Calculated properties

crystal & theory & remark & grain boundary energy [J/m²] \\
\hline
Σ43 (556)[1-10] symmetric tilt grain boundary in bcc W & RPBE & the same calculation in r2SCAN missed its lab check & 2.372 \\
Σ57 (871)[-111] symmetric tilt grain boundary in fcc Cu & DFT-PBEsol & the same calculation in r2SCAN missed its lab check; a lower structure may exist; may depend on the cell's size & 0.694 \\